When interstitial O in amorphous In-Ga-Zn oxide (In:Ga:Zn = 3:2:1) (mean over sites, Fermi level at the conduction band minimum, against ½O2) is calculated with HSE06 (remark: a learned potential made the glass; not checked against measurements, and a related check on crystals missed), the energy required to form the defect in charge state 0 is 0.91 eV and the energy required to form the defect in charge state -2 is -0.70 eV.

When Mo(NH2)(HF)F3 adsorbed on Mo/N-terminated β-Mo2N(001) is calculated with r2SCAN+rVV10//rev-vdW-DF2 (remark: the same calculation in rev-vdW-DF2 missed its lab check; may include the slab's own magnetism), the formation energy relative to Mo(s), HF(g), NH3(g) and H2(g) is -6.38 eV.

We ran HSE06 on interstitial F in amorphous In-Ga-Zn oxide (In:Ga:Zn = 2:1:3) (at a site where it rests at charge -1 as a fluoride ion, with F bonded to Ga at 1.86 Å, In at 2.23 Å, Fermi level at the conduction band minimum, against ½F2) (remark: a learned potential made the glass; not checked against measurements; one site in one model) and found that its energy required to form the defect in charge state -1 is -3.11 eV.

When N_O in amorphous In-Ga-Zn-O (In:Ga:Zn = 5:1:3) (at an O site originally bonded to In at 2.07 Å, Zn at 2.15 Å, In at 2.23 Å, In at 2.34 Å, Fermi level at the conduction band minimum, against ½N2 and ½O2) is calculated with HSE06 (remark: a learned potential made the glass; not checked against measurements, and a related check on crystals missed; a single hole may be bound too weakly; one site in one model; may include the glass's own relaxation), the energy required to form the defect in charge state 0 is 4.47 eV.

We ran rev-vdW-DF2 on Rh(CH2CCH2)(CO)2 adsorbed on Si-terminated MnP-type RhSi(011) (axes b < a < c) (remark: this method missed its lab check) and found that its formation energy relative to Rh(s), CH4(g), H2O(g) and H2(g) is 5.02 eV.

We ran rev-vdW-DF2 on MoHCp2 adsorbed on Si-terminated hexagonal MoSi2(10-11) (remark: this method missed its lab check; the surface itself rearranges) and found that its formation energy relative to Mo(s), CH4(g) and H2(g) is 9.88 eV.

We ran rev-vdW-DF2 on atomic N adsorbate/Ti5Si3(0001) (mixed Si/Ti termination) (remark: this method missed its lab check; the program warned about an electronic state) and found that its formation energy relative to NH3(g) and H2(g) is -1.93 eV.

We ran rev-vdW-DF2 on CHNH2 adsorbed on Ni(111) (remark: this method missed its lab check) and found that its formation energy relative to CH4(g), NH3(g) and H2(g) is 1.05 eV.